| crystal | symmetry | method | result |
|---|---|---|---|
| CaI₂ | P3̄m1 | r²SCAN+rVV10 | mean atomic volume 40.2 Å³/atom |
| Sn₂Si₆GeC₇ | Imm2 | PBEsol | electronic density of states near the Fermi level (within about 0.4 eV) 0.106 states/eV per atom |